Calculated properties

At the r²SCAN+rVV10 level, O3 adsorbed on the bare W2N(001) surface (tetragonal, β-Mo2N structure) (adsorbed without dissociation, 0.68/nm²) (remark: the surface is metastable, as it has a lower form; at best metastable, as a reacted form is lower in r2SCAN+rVV10) shows a minimum O-W distance between adsorbate O and surface W of 2.12 angstrom and a maximum change in O–O bond length upon adsorption of 0.193 angstrom.